First-principles data

[PBEsol on HSE06 geometries] hexagonal GeO2, (Al_{Ge}–F_{O}) defect complex, charge +1, spin 1/2, about C1 symmetry, nucleus: Ge with 4 O at 1.73 to 1.74 Å, 3.54 Å from the atom with the most spin (remark: HSE06, which gave the structure, may spread the hole too far; the isotropic part lacks core polarization): isotropic ⁷³Ge hyperfine coupling a = 2.61 MHz, axial ⁷³Ge hyperfine coupling b (A∥ = a + 2b) = -0.05 MHz
[r2SCAN on HSE06 geometries] alpha-Ge, (P_{Ge}–V_{Ge}) defect complex, at the measured lattice, charge 0, spin 1/2, about Cs symmetry, nucleus: Ge with 4 Ge at 2.44 to 2.49 Å, 5.86 Å from the atom with the most spin, mean of 2 alike (remark: probably depends on the cell's size; sensitive to the k-mesh; rough, as it's sensitive to the k-mesh; the isotropic part lacks core polarization): isotropic ⁷³Ge hyperfine coupling a = -10.7 MHz, axial ⁷³Ge hyperfine coupling b (A∥ = a + 2b) = -2.23 MHz